A Zn atom (bonded to 5 O; to 4 O without the defect; 3.73 Å from the defect) at interstitial H (charge -1; as a hydroxyl; nearest metals Ga at 2.5 Å, Ga at 2.6 Å, In at 2.7 Å, In at 2.7 Å and In at 2.8 Å) in In-Ga-Zn oxide (amorphous, 2:1:1 metal atomic ratio) was studied in DFT (r2SCAN) (remark: such values missed their lab check; a learned potential made the glass; metals trap two of the electrons, and in HSE06 such forms are almost never as stable as charge +1; includes a lasting rearrangement of the glass), where its C_Q (e²qQ/h) of ⁶⁷Zn equals 18.0 MHz and its EFG asymmetry parameter η equals 0.76.
A Zn atom (bonded to 4 O; 3.74 Å from the defect) at an O vacancy holding one H (charge -1; as H on metal; the missing O was bonded to 2 Ga and 2 Zn; nearest metals Ga at 1.8 Å, Ga at 2.2 Å, Zn at 2.4 Å, Zn at 2.6 Å and Zn at 2.9 Å) in amorphous In-Ga-Zn oxide (In:Ga:Zn = 1:3:6) was studied in LAK on r2SCAN geometries (remark: such values missed their lab check; a learned potential made the glass; metals trap two of the electrons, and in HSE06 such forms are almost never as stable as charge +1), where its C_Q (e²qQ/h) of ⁶⁷Zn equals -26.0 MHz.
Within DFT (r2SCAN), a Zn atom (bonded to 4 O; 2.50 Å from the defect) at interstitial H (charge +1; as a hydroxyl; nearest metals Zn at 2.4 Å, Zn at 2.5 Å, In at 2.6 Å, Zn at 2.7 Å and Zn at 3.0 Å) in In-Ga-Zn oxide (amorphous, 1:3:2 metal atomic ratio) (remark: such values missed their lab check; a learned potential made the glass) is found to have a C_Q (e²qQ/h) of ⁶⁷Zn of -20.6 MHz and an EFG asymmetry parameter η of 0.84.
Within LAK on r2SCAN geometries, a Zn atom (bonded to 4 O; to 5 O without the defect; 2.29 Å from the defect) at an O vacancy (charge +2; the missing O was bonded to 2 In and 2 Zn; nearest metals In at 2.2 Å, Zn at 2.3 Å, Zn at 2.4 Å, In at 2.5 Å and In at 3.4 Å) in In-Ga-Zn oxide (amorphous, 4:2:3 metal atomic ratio) (remark: such values missed their lab check; a learned potential made the glass) is found to have a C_Q (e²qQ/h) of ⁶⁷Zn of 28.4 MHz.